DFT results

- orthorhombic TaW₃N₄ (Amm2), +1% biaxial strain parallel to (001): r2SCAN density of states within about 0.2 eV of the Fermi energy 0.444 states/eV per atom, E_strain 5.018 meV/atom, average in-plane stress (σxx + σyy)/2 (tensile > 0) 7.830 GPa
- NiAs-type MoN: PBEsol density of states within about 0.2 eV of the Fermi energy 0.789 states/eV per atom, average band velocity magnitude at EF 3.718 10⁵ m/s
- ReSTe (P-6m2): PBE+D3(BJ) density of states within about 0.2 eV of the Fermi energy 0.792 states/eV per atom, degree of spin polarisation around EF 9.74 %, max. atomic spin moment ms 0.409 Bohr magnetons
- hexagonal ordered Pt₂Ge₀.₅Si₀.₅ (P6̄m2), at 6 gigapascals: LDA density of states within about 0.2 eV of the Fermi energy 0.470 states/eV per atom